Computed values

beryllium monoxide (F-43m) by AFQMC => cohesive energy Ec 6.169 eV per atom [lab value: BeO (P63mc): cohesive energy = 282.8 kcal/mol]
NaAuF2 (R-3m) by AFQMC => cohesive energy Ec 3.445 eV per atom
Mg3BeN2O (P4/mmm) by AFQMC => cohesive energy Ec 4.438 eV per atom
potassium sulfhydrate (P2_1/m) by AFQMC => cohesive energy Ec 3.002 eV per atom
RbSiH2 (C2) by AFQMC => cohesive energy Ec 2.717 eV per atom
SrPbSe2 (P4/mmm) by AFQMC => cohesive energy Ec 4.055 eV per atom
BiPS2I2 (Pm) by AFQMC => cohesive energy Ec 2.707 eV per atom
ordered Mg0.5Hg0.5Se (P-4m2) by AFQMC => cohesive energy Ec 2.706 eV per atom
Ni2In-type CaF2 (P63/mmc) by AFQMC => cohesive energy Ec 5.202 eV per atom [lab value: CaF2 (Fm-3m): cohesive energy = 5.35 eV per atom]
ordered Sr0.5Ca0.5Se3 (P-4) by AFQMC => cohesive energy Ec 3.498 eV per atom
SeO2 (Ama2) by AFQMC => cohesive energy Ec 3.399 eV per atom
SrMg2H6 (P-31m) by AFQMC => cohesive energy Ec 2.494 eV per atom
TlAsF4 (C2) by AFQMC => cohesive energy Ec 3.567 eV per atom
LiH2N (P-421m) by AFQMC => cohesive energy Ec 3.340 eV per atom
beryllium silicon nitride (I-42d) by AFQMC => cohesive energy Ec 5.889 eV per atom
Ca2SeF2 (I4/mmm) by AFQMC => cohesive energy Ec 4.999 eV per atom